Within PET-OMat-S (machine-learned potential), a neutral vacant As site (site 4 of 8) in ordered Ga₀.₂₅Al₀.₇₅As (P3m1) (pure-element reservoirs, 64-atom supercell) is found to have a formation enthalpy of 3.5 eV.
A neutral Ga-on-Sc antisite in MgScCu2Ga2 (P-3m1) (36-atom cell, from the pure elements) was studied in HSE (remark: doubtful: it includes the strain energy of another functional's geometry), where its formation enthalpy equals 2.1 eV.
A neutral vacant Pt site in PtIn₅ (I4/mcm) (in the platinum-rich limit, using a cell of 24 atoms) was studied in r²SCAN (remark: doubtful), where its formation enthalpy equals 2.0 eV.
A neutral Pt-on-Co antisite in CoPt2Ni2 (I4mm) (25-atom cell, from the pure elements) was studied in MACE-MPA-0 (machine-learned potential), where its formation enthalpy equals -0.1 eV.
A neutral vacant Mn site in MnNi₂Al₄ (R3̄m) (pure-element reservoirs, 28-atom supercell) was studied in r2SCAN+rVV10, where its formation enthalpy equals 0.5 eV.
Within r2SCAN+SOC, a neutral vacant Se site in a sheet of SiSbSe₃ (pure-element reservoirs, 30-atom supercell) (remark: doubtful: it includes the strain energy of another functional's geometry) is found to have a formation enthalpy of 2.0 eV.
Within PET-MAD-S 1.6 (machine-learned potential), neutral Cu on the Sc site in Sc₂ZrCoCu₂Al₃ (Amm2) (pure-element reservoirs, 36-atom supercell) is found to have a formation enthalpy of 2.3 eV.
Within r2SCAN+D4, a neutral vacant F site (site 1 of 3) in KTeOF₃ (P2₁) (pure-element reservoirs, 24-atom supercell) is found to have a formation enthalpy of 4.4 eV.
Within r2SCAN+D3(BJ)-ATM, a neutral Y interstitial in K₂YBiS₄ (P2/m) (pure-element reservoirs, 32-atom supercell) is found to have a formation enthalpy of -0.7 eV.
Within r²SCAN, a neutral vacant Au site (next to 3 Ag and 9 Au) in Au₅Ag₂ (P1̄) (in the silver-rich limit, using a cell of 28 atoms) is found to have a formation enthalpy of 0.6 eV.
Within DFT-LDA, a neutral Te vacancy (site 3 of 5) in Ti3Te5 (P-1) (32-atom cell, Te-rich) (remark: doubtful: it includes the strain energy of another functional's geometry) is found to have a formation enthalpy of 3.1 eV.
A neutral Ca vacancy in CaPtPdAl2 (P4/nmm) (40-atom cell, from the pure elements) was studied in DFT-LDA (remark: doubtful: it includes the strain energy of another functional's geometry), where its formation enthalpy equals 3.7 eV.